formula; space group; system; method; net magnetic moment [μB per atom]
tetragonal cerium silver arsenide CeAgAs2(100) surface; P4/nmm, #129; slab thickness = 6.1 Å; optPBE-vdW; 0.12